* gaseous GaMe2(NH3), name: amminedimethylgallium: ωB97X-D3(BJ) zero-point energy 2.961 eV
* gaseous GeCl4⁻, doublet, anion of: germanium tetrachloride: ωB97X-D3(BJ) zero-point energy 0.113 eV, lowest harmonic wavenumber 71 cm-1, highest harmonic wavenumber 370 cm-1
* gaseous FeI(CO)⁻, triplet, anion of: carbonyliodoiron: ωB97X-D3(BJ) zero-point energy 0.233 eV, lowest harmonic wavenumber 71 cm-1, highest harmonic wavenumber 1919 cm-1
* gaseous SnI⁻, triplet, anion of: tin monoiodide: ωB97X-D3(BJ) zero-point energy 0.010 eV, harmonic wavenumber 160 cm-1